First-principles data

B3LYP-D4/C-PCM gives the aqueous cleavage of the Si-O bond of Si(CH3)3-OSi(OH)3 (a cluster model of a silylated oxide or low-k film) by two HF (3 further explicit waters, etchant at 1 mol/L, its parts already together, direct path with no adduct) (remark: this method missed its lab check) a Gibbs free energy rise ΔG (25 °C, between the two barrier-defining points of ωB97M-V) of 104.6 kJ/mol.

RPBE at r2SCAN's lattice gives substitutional Au neighboring an interstitial H atom (Au$_\text{Si}$–H$_\text{i}$) in c-silicon (charge -1, C1 but nearly Cs symmetry, local vibrational mode: the only one, mainly a stretch of Au-H) a harmonic wavenumber for a supercell of 64 lattice sites with single-k-point sampling of 1790 cm⁻¹.

rev-vdW-DF2//r2SCAN+rVV10 gives tricarbonyl(trimethylenemethane)ruthenium adsorbed on a full inhibitor layer of (dimethylamino)trimethylsilane (bound by SiMe3(NMe2) → SiC5H14N* + ½ H2; 1.9 per nm²) on clean ruthenium (0001) surface (1.57 nm² supercell) (remark: not checked against measurements; it binds more strongly between the inhibitors) an energy change on adsorption of the intact molecule (negative if bound) of 0.05 eV.

rev-vdW-DF2//r2SCAN+rVV10 predicts that TiN(111), with a full layer of O in the places of the next N, after adsorbing 12.9 Cl per nm² (0.93 nm² surface cell) (remark: a rebuilt layer, which a real surface needn't reach) has a Φ of 6.96 eV and a shift in work function (ΔΦ) caused by the surface modification of 1.15 eV.